DFT results

hexagonal SrAuBi in P-6m2 by r²SCAN → elastic constant C13 13.44 GPa, elastic constant C33 65.17 GPa, elastic constant C44 12.80 GPa, Poisson's ratio (Hill average) 0.316, longitudinal speed of sound in a polycrystal 2.872 km/s, transverse speed of sound in a polycrystal 1.489 km/s
Lu2Zn3Si in Fmmm by PET-OMAD-S (machine-learned potential) → lowest optical phonon at the zone centre (negative if imaginary) -52.87 cm⁻¹
tetragonal BaAu3Ga in I4mm by WC → volume 22.7 Å³ per atom
tetragonal Sc4PSe3 in I4/mmm, on the lattice of Sc4AsSe3 by SevenNet-0 (machine-learned potential) → elastic constant C44 22.66 GPa, Poisson's ratio (Hill average) 0.300, longitudinal speed of sound in a polycrystal 5.007 km/s, transverse speed of sound in a polycrystal 2.677 km/s, elastic Debye temperature 324.0 K
tetragonal Mg2TiPb in P4/mmm by r²SCAN → density 6.153 g/cm³, mean distance to the nearest neighbour 3.040 Å, lattice constant a 4.299 Å, lattice constant c 4.435 Å, mean distance from the Pb site to its 12 nearest neighbours 3.072 Å
trigonal ordered BaI1.5Br0.5 in P-3m1 by HSE06 (remark: doubtful: two programs disagree under PBEsol) → theoretical smallest direct gap 3.615 eV
monoclinic CMn2 in C2/m, spins up-up-down-down by WC → theoretical band gap 0.00 eV
orthorhombic Ir4AgCu in Amm2, -2.4% uniaxial strain along [010] by HISS+SOC → theoretical band gap 0.00 eV